Calculations on the reaction MoCp2H2 → MoH(C5H5)2* + H* (MoCp2H2 = bis(cyclopentadienyl)dihydridomolybdenum) on amorphous Ta2O5 with 4.7 OH per nm² (1.27 nm² cell) with r²SCAN+rVV10 (remark: one patch of a glass that a learned potential made; the slab has a lower form) yield a r(Mo–O) for the bond formed, product structure of 2.14 Å and a r(H–Ta) for the bond formed, product structure of 1.78 Å.
Calculations on the reaction O-H* + Mo(MeCp)(CO)2(NO) → O-Mo(CO)2(NO)* + MeCpH (Mo(MeCp)(CO)2(NO) = dicarbonyl(methylcyclopentadienyl)(nitrosyl)molybdenum) on native oxide of molybdenum, modeled as amorphous MoO$_3$ with 4.1 OH per nm² (1.46 nm² cell) with r²SCAN+rVV10 (remark: a structure isn't fully relaxed; one patch of a glass that a learned potential made) yield a r(Mo–O) for the bond formed, product structure of 2.08 Å.